Ti-doped Σ11(113)[1-10] symmetric tilt grain boundary in bcc Mo, substitutional (Mo replaced), solute loading 3.04 atoms per nm²
functional: r2SCAN + Landauer transport
remark: this method missed its lab check on pure metals' clean boundaries; may not be converged
added area-specific resistance vs. the undoped boundary: -0.041 fΩ m²
resistance-area product: 0.817 fΩ m²
average probability of electron reflection: 49.9 %
G/A (Landauer): 0.6112 ×10¹⁵ S/m²

O⁻ production by DEA to gas-phase LaOCl with LaCl as the neutral fragment
functional: ωB97M-V//ωB97X-D3(BJ)
remark: not checked against measurements; a ground state's spin is unsure; spin-contaminated
thermodynamic threshold (T = 0 K): 6.14 eV

cluster of 5 Ir atoms on the bare TiC(100) surface, lowest-lying isomer found, unreacted with the support
functional: PBEsol
remark: the same calculation in r2SCAN+rVV10 missed its lab check; a larger cell may hold a lower, longer shape; rests on an intact structure that is metastable against reacting with the surface
binding energy per atom relative to isolated adatoms (positive = bound): 1.02 eV
detachment energy of one atom to an isolated adatom: 1.38 eV
energy per atom relative to the bulk metal: 1.40 eV
energy released per atom on forming the adsorbed cluster from free gas-phase atoms (positive if exothermic): 6.97 eV
E_frag (3 + 2 atoms, fragments adsorbed): 1.57 eV

Al(CH3CH(CH2)CH3)2F* → Al(CH3CH(CH2)CH3)F* + CH3CH(CH2)CH3* on the Al/Rh-terminated RhAl(110) surface
functional: r2SCAN+rVV10//rev-vdW-DF2
remark: this method puts whole depositions too far uphill
reaction energy with each species adsorbed separately: -0.03 eV

gas-phase reaction CH3NHCH2CH2N(CH3)CH3 → CH3NHCHCH2 + HN(CH3)2
functional: optB88-vdW//PBE0-D3(BJ)
remark: the same calculation in ωB97M-V missed its lab check on main-group barriers
single-step activation enthalpy at 298 K: 241.6 kJ/mol

the gas-phase protolysis WCl5 + N2H4 → W(NH2NH)Cl4 + HCl
functional: r2SCAN-D4//ωB97X-D3(BJ)
remark: the same calculation in ωB97M-V missed its lab check on transition metals' reaction enthalpies; strong spin-orbit coupling is left out
heat of reaction ΔH at 298 K: -48.0 kJ/mol

β-Si3N4(0001) with 6.0 NH2 and 6.0 NH per nm², etch step (*N)2(*NH)Si(OCH3) + HF(g) → (*N)2SiF(OCH3)···*NH2 (HF adding across the Si-N back bond (to *NH)), 1.50 nm² cell
functional: rev-vdW-DF2//r2SCAN+rVV10
remark: r2SCAN+rVV10 missed its lab check on barriers
energy barrier from the adsorbed reactants to the transition state: 1.32 eV
E_TS (relative to separated reactants): 0.61 eV
reverse barrier height: 0.27 eV

interstitial H in amorphous In-Zn oxide (In:Zn = 1:3), charge -1, as a hydroxyl whose O is bonded to Zn at 2.01 Å, Zn at 2.04 Å, Zn at 2.07 Å, with the next O 1.61 Å from H
functional: r2SCAN
remark: a learned potential made the glass; this method's wavenumbers just missed their lab check
harmonic wavenumber of the O–H stretching mode: 2888 cm⁻¹
O–H bond length: 1.007 Å
Bader charge of H: 0.63 e